Computed values

Formula, Theory, Result
Cr substitutional at the Mo site of freestanding single-layer 2H-MoS2, r2SCAN+rVV10, most stable charge with Fermi level in mid gap 0.00 e
Rh substitutional at the W site of freestanding single-layer 2H-WS2, r2SCAN+rVV10, most stable charge with Fermi level in mid gap 0.00 e
Ta on W's site beside O on Se's site in free-standing monolayer 2H-WSe2, dielectric-dependent range-separated hybrid r2SCAN, most stable charge with Fermi level in mid gap -1 e; highest stable charge 0.00 e; lowest stable charge -1 e